zinc-blende indium(III) antimonide, interstitial Fe atom (Fe$_{\mathrm{i}}$) by DD-RSH-CAM (remark: this charge state isn't settled) → Fe–Sb nearest-neighbour bond length for charge +2 2.81 angstrom